Simulation summary

Crystal & Case & Functional & Remark & Result \\
\hline
V_O near the SiO2/Si(001) interface & a-SiO2 side, 5.4 Å from interface 2, site with 2 Si nearest neighbors & HSE06 & one site in one model & net magnetic moment (spin only) in charge state 0 0.00 μ_B; shortest distance between Si atoms on opposite sides of the vacancy, charge state 0 2.32 angstrom \\
near-interface B_Si with added H in a-SiO2/a-InGaZnO4 (model 2) & d_int = 3.0 Å (in a-SiO2, from interface #1) & HSE06 & one site in one model & net magnetic moment (spin only) in charge state 0 0.00 μ_B \\
one Br atom on free-standing graphene with a six-atom hole (one ring) whose 6 rim atoms are replaced by O & at the transition state for passing through & HSE06-D3(BJ) on r2SCAN+rVV10 geometries & - & total magnetization 1 μ_B \\
Si vacancy near the HfO2/Si(001) interface & 0.3 Å into the Si from interface 1, the upper (001) face of Si against HfO2, at a site bonded to 2 O + 2 Si & HSE06 & one site in one model & net magnetic moment (spin only) in charge state -2 0.00 μ_B; shortest O-Si distance across the vacancy in charge state -2 1.68 angstrom \\
an O vacancy with added H near the interface of orthorhombic Hf0.5Zr0.5O2(100) on amorphous SiO2 & 0.7 Å into the orthorhombic Hf0.5Zr0.5O2 from interface 1 & HSE06 & one site in one model & net magnetic moment (spin only) in charge state -1 0.00 μ_B; distance from the H atom to its nearest bonded neighbor, Zr, in the -1 charge state 1.955 angstrom; IAO charge of the H atom, charge state -1 -0.27 e \\
O vacancy next to 2 substitutional N on 2 neighboring O sites, near the interface of amorphous Al2O3 on amorphous In3GaZn2O8 & d_int = 0.4 Å (in a-In3GaZn2O8, from interface #1) & HSE06 & one site in one model & net magnetic moment (spin only) in charge state +3 1 μ_B; largest Hirshfeld atomic magnetic moment, on N, in charge state +3 0.55 μ_B \\
O vacancy with added NH near the interface of amorphous HfO2 on amorphous InGaZn4O7 & d_int = 0.6 Å (in a-InGaZn4O7, from interface #1) & HSE06 & one site in one model; the passivant doesn't stay bonded at the defect & net magnetic moment (spin only) in charge state +2 0.00 μ_B \\
interstitial oxygen near the interface between amorphous HfO2 and the underlying amorphous In3GaZn2O8 & 1.0 Å into the amorphous HfO2 from interface 1, bonded to 1 In + 2 O at charge +2, bonded to 1 Hf + 1 In + 1 Zn at charge -2 & HSE06 & one site in one model & net magnetic moment (spin only) in charge state +1 1 μ_B; nearest-neighbour distance of the O atom (O–O), q = +1 1.3 angstrom; IAO charge of the O atom, charge state +1 -0.27 e; largest Hirshfeld atomic magnetic moment, on O, in charge state +1 0.54 μ_B \\